Calculated properties

r²SCAN gives orthorhombic BaCa2WN4 [#61] a theoretical smallest direct gap including spin–orbit coupling (SOC) of 2.98 eV. r²SCAN gives monoclinic Rb3Ca2BiO6 [#12] a theoretical smallest direct gap including spin–orbit coupling (SOC) of 2.43 eV. r2SCAN+rVV10 predicts that triclinic PdTeBrCl [#2] has a theoretical smallest direct gap including spin–orbit coupling (SOC) of 1.14 eV. r2SCAN+rVV10 predicts that monoclinic BaCa2PbI8 [#10] has a theoretical smallest direct gap including spin–orbit coupling (SOC) of 2.62 eV.